Computed values

formula, symmetry, method, mean distance from K to its 5 nearest neighbours [Å]
PuK2Cl6, C2/m, PBEsol, 3.212